Computed values

We ran PBEsol on Na substituting for Si in Y5Si3 (space group P63/mcm) (8.33% Na) and found that its mean density of states in a window of roughly ±0.4 eV centred on EF is 0.768 states/eV per atom.